formula & symmetry & case & method & result \\
\hline
Co2MnGe & Fm-3m & (110) surface, sites: 1 & RPA, on RPBE's structures & E$_{ads}$(O) from the RPA -0.88 eV \\
Hf$_{2}$Si & I4/mcm & (211) facet, sites: 1 & RPA, on RPBE's structures & E$_{ads}$(O) from the RPA -3.19 eV \\
AlB2-type TaB$_{2}$ & P6/mmm & (10$\bar{1}$1) facet, sites: 1 & RPA, on RPBE's structures & E$_{ads}$(O) from the RPA -1.52 eV \\
zinc-blende GaP & F-43m & (110) surface, sites: 1 & RPA, on RPBE's structures & E$_{ads}$(O) from the RPA 0.99 eV; E$_{ads}$(S) from the RPA -0.10 eV; RPA adsorption energy difference ΔE_O* − ΔE_S* 1.09 eV \\
PdAs$_{2}$ & Pa$\bar{3}$ & (100) facet, sites: 1 & RPA, on RPBE's structures & E$_{ads}$(O) from the RPA 1.28 eV \\